Calculated properties

## clean Cu$_{2}$O(111) surface, surface Cu atom (bonded to O; 1.2 Å below the adsorbate-free surface's top heavy atom) beside reacted AlMe2(OiPr) (split into C4H10AlO (on Cu and O) and CH3 (on O)), coverage 0.81 per nm²
HSE06 ΔSCF on r2SCAN+rVV10 geometries results
remark: its lab check passed, but had no case like this; another termination may be more stable; the surface is metastable, as it has a lower form; includes a rearrangement of the slab; other products may be lower; less sure for a transition metal in a compound
copper 2p3/2 core-electron binding energy shift (ΔCEBE) from the same level in the substrate: 0.14 eV